Calculated properties

Within GGA-PBE, In2AlNSb2 (space group C2/m, #12) is found to have a N-site bond length averaged over the 2 nearest neighbours of 1.579 Å.